Simulation summary

Compound; Space group; System; Method; Remark; Total magnetic moment per atom [μB/atom]; experiment
L21 Rh2NiSn; -; -; HSE06; -; 0.4; saturation moment per atom = 0.15 μB (L2_1 Heusler, 4.2 K, in 66 kOe field)
hexagonal FePt2(10-10) slab; P-62m; 6.4 Å film; HSE06; -; 1.4; -
Ca2CuFeO3S; -; slab model of the (100) surface, about 8 Å thick; r2SCAN; doubtful: the cell isn't fully relaxed; 0.6; -
trigonal Mn2Ga2Si(0001) slab; P-3m1; 5.0 Å film; r2SCAN; -; 1.4; -